First-principles data

r2SCAN predicts that 4H-SiC (P63mc) with Mn on 1.56% of the Si sites (7.6×10²⁰ cm⁻³) (periodic array of neutral dopants, site beside 4 C (quasi-cubic), at the undoped r2SCAN lattice, site symmetry 3m, no spin-orbit coupling) (remark: not checked against measurements; another form is close in energy, and other methods may prefer it) has a shift on doping of the lowest level into which the valence band edge splits (majority spin) of -0.078 eV, a spectral weight of the lowest level into which the valence band edge splits (majority spin) of 88 %, a shift on doping of the second-lowest level into which the valence band edge splits (majority spin) of 1.308 eV and a spectral weight of the second-lowest level into which the valence band edge splits (majority spin) of 8 %.
LAK on r2SCAN+rVV10 geometries gives 2H-MoTe2 (P63/mmc) doped on the Te site to O/(O + Te) = 6.25% (1.6×10²¹ cm⁻³) (layered bulk, periodic dopants (q = 0), undoped r2SCAN+rVV10 cell, w/o SOC) (remark: not checked against measurements) a shift on doping of the lowest level into which the valence band edge splits of -0.444 eV, a spectral weight of the lowest level into which the valence band edge splits of 28 %, a shift on doping of the second-lowest level into which the valence band edge splits of 0.327 eV and a spectral weight of the second-lowest level into which the valence band edge splits of 61 %.
TASK on r2SCAN geometries predicts that ZnO (P63mc) with V on 6.25% of the Zn sites (2.6×10²¹ cm⁻³) (periodic array of neutral dopants, at the undoped r2SCAN lattice, no spin-orbit coupling) (remark: not checked against measurements; dopant states pin the Fermi level, so the carrier count is an estimate) has a shift on doping of the lowest level into which the valence band edge splits (majority spin) of -0.041 eV, a spectral weight of the lowest level into which the valence band edge splits (majority spin) of 74 %, a shift on doping of the second-lowest level into which the valence band edge splits (majority spin) of 3.958 eV and a spectral weight of the second-lowest level into which the valence band edge splits (majority spin) of 10 %.
r2SCAN predicts that cubic BN (F-43m) with a 6.25% C fraction on the B sublattice (5.3×10²¹ cm⁻³) (neutral dopant in a 3m configuration, repeated periodically, cell clamped at the dopant-free r2SCAN lattice, SO coupling ignored) (remark: not checked against measurements; the valence band edge is ill-defined) has a shift on doping of the lowest level into which the valence band edge splits (minority spin) of -1.275 eV, a spectral weight of the lowest level into which the valence band edge splits (minority spin) of 8 %, a shift on doping of the second-lowest level into which the valence band edge splits (minority spin) of -0.132 eV, a spectral weight of the second-lowest level into which the valence band edge splits (minority spin) of 64 %, a shift on doping of the third-lowest level into which the valence band edge splits (minority spin) of 0.719 eV and a spectral weight of the third-lowest level into which the valence band edge splits (minority spin) of 24 %.
LAK on r2SCAN geometries predicts that Pmc2₁ MgZnO2 with an Hf-for-Mg substitution level of 3.12% (6.6×10²⁰ cm⁻³) (long-range-ordered alloy, regularly spaced neutral dopants, constrained to the pristine r2SCAN cell, no SO coupling) (remark: not checked against measurements) has a shift on doping of the lowest level into which the valence band edge splits of -0.050 eV, a spectral weight of the lowest level into which the valence band edge splits of 28 %, a shift on doping of the second-lowest level into which the valence band edge splits of 0.032 eV and a spectral weight of the second-lowest level into which the valence band edge splits of 55 %.
LAK on r2SCAN geometries predicts that P63mc AlN containing 1.3×10²¹ cm⁻³ of Tl_Al substitutional defects (2.78% of Al sites) (non-SOC calculation, ordered array of neutral impurities, host at its undoped r2SCAN lattice constants) (remark: not checked against measurements) has a shift on doping of the lowest level into which the valence band edge splits of -0.445 eV, a spectral weight of the lowest level into which the valence band edge splits of 17 %, a shift on doping of the second-lowest level into which the valence band edge splits of 0.061 eV and a spectral weight of the second-lowest level into which the valence band edge splits of 79 %.
TASK on r2SCAN geometries predicts that GaN in the P63mc structure containing 6.1×10²⁰ bismuth impurities per cubic centimeter on 1.39% of the nitrogen lattice positions (non-SOC calculation, ordered array of neutral impurities, host at its undoped r2SCAN lattice constants) (remark: not checked against measurements) has a shift on doping of the lowest level into which the valence band edge splits of -0.080 eV, a spectral weight of the lowest level into which the valence band edge splits of 82 %, a shift on doping of the second-lowest level into which the valence band edge splits of 1.018 eV and a spectral weight of the second-lowest level into which the valence band edge splits of 10 %.
LAK on r2SCAN geometries gives MgZnO2 (Pmc21) with Nb on 3.12% of the Zn sites (6.6×10²⁰ cm⁻³) (ordered alloy, periodic array of neutral dopants, at the undoped r2SCAN lattice, no spin-orbit coupling) (remark: not checked against measurements) a shift on doping of the lowest level into which the valence band edge splits (majority spin) of -0.079 eV, a spectral weight of the lowest level into which the valence band edge splits (majority spin) of 33 %, a shift on doping of the second-lowest level into which the valence band edge splits (majority spin) of 0.034 eV and a spectral weight of the second-lowest level into which the valence band edge splits (majority spin) of 56 %.
r2SCAN gives O-doped 4H-SiC (P6₃mc, 3.0×10²¹ cm⁻³, 6.25% of Si sites substituted) (neutral dopant in a periodic supercell, quasi-cubic site with 4 C neighbors, undoped r2SCAN lattice parameters, Cs site symmetry, without SOC) (remark: not checked against measurements; the structure may be peculiar to so small a cell; another form is close in energy, and other methods may prefer it; the valence band edge is ill-defined) a shift on doping of the lowest level into which the valence band edge splits of -0.399 eV, a spectral weight of the lowest level into which the valence band edge splits of 13 %, a shift on doping of the second-lowest level into which the valence band edge splits of -0.327 eV, a spectral weight of the second-lowest level into which the valence band edge splits of 9 %, a shift on doping of the third-lowest level into which the valence band edge splits of -0.001 eV and a spectral weight of the third-lowest level into which the valence band edge splits of 30 %.
HSE06 on r2SCAN geometries gives Ge_P-doped InAlP2 (P-4m2) at 6.25% site fraction, 1.4×10²¹ Ge/cm³ (long-range-ordered alloy, regularly spaced neutral dopants, constrained to the pristine r2SCAN cell, no SO coupling) (remark: not checked against measurements; its carriers are neither clearly free nor bound; the valence band edge is ill-defined) a shift on doping of the lowest level into which the valence band edge splits (minority spin) of -0.306 eV, a spectral weight of the lowest level into which the valence band edge splits (minority spin) of 23 %, a shift on doping of the second-lowest level into which the valence band edge splits (minority spin) of 0.253 eV, a spectral weight of the second-lowest level into which the valence band edge splits (minority spin) of 42 %, a shift on doping of the third-lowest level into which the valence band edge splits (minority spin) of 0.928 eV and a spectral weight of the third-lowest level into which the valence band edge splits (minority spin) of 26 %.
r2SCAN gives Zn2SnO4 (P4122) doped with 3.1×10^21 cm^-3 Mo on Zn sites (12.5% substitution) (ordered neutral dopants, site CN = 6 (O neighbors), undoped-host lattice (r2SCAN), w/o SOC) (remark: not checked against measurements; the valence band edge is ill-defined) a shift on doping of the lowest level into which the valence band edge splits (minority spin) of -0.108 eV, a spectral weight of the lowest level into which the valence band edge splits (minority spin) of 48 %, a shift on doping of the second-lowest level into which the valence band edge splits (minority spin) of 0.029 eV and a spectral weight of the second-lowest level into which the valence band edge splits (minority spin) of 26 %.
HSE06 on r2SCAN geometries gives the Ia-3 phase of In2O3 with arsenic incorporated at 3.12% of its indium sites (9.5×10²⁰ dopants per cm³) (ordered neutral dopants, site CN = 6 (O neighbors), undoped-host lattice (r2SCAN), site sym. 1, w/o SOC) (remark: not checked against measurements; another form is close in energy, and other methods may prefer it) a shift on doping of the lowest level into which the valence band edge splits of -0.296 eV, a spectral weight of the lowest level into which the valence band edge splits of 10 %, a shift on doping of the second-lowest level into which the valence band edge splits of -0.106 eV, a spectral weight of the second-lowest level into which the valence band edge splits of 26 %, a shift on doping of the third-lowest level into which the valence band edge splits of 0.076 eV and a spectral weight of the third-lowest level into which the valence band edge splits of 55 %.